- Cs6PbCl8 (R-3): r²SCAN+rVV10 mean Bader charge (Cs) 0.86 e, mean Bader charge (Pb) 1.30 e, mean Bader charge (Cl) -0.80 e
- La5Co2Pt (I4/mcm): r2SCAN meta-GGA electrons per atom (filled shells, La 5d) 2.3, band centre from the Fermi level (filled shells, La 5d) -1.78 eV, electrons per atom (filled shells, La 4f) 0.2, band centre from the Fermi level (filled shells, La 4f) -1.32 eV, electrons per atom (filled shells, Co 3d) 7.9, band centre from the Fermi level (filled shells, Co 3d) -1.54 eV